DFT results

RbNaPtC2 (space group P3m1) / DFT-HSE06 / crystal density: 4.621 g/cm3 / average nearest-neighbor distance: 2.104 angstrom / length of lattice vector a: 5.115 angstrom / unit cell dimension c: 5.195 angstrom / average of the 12 shortest interatomic distances from the Na site: 3.460 angstrom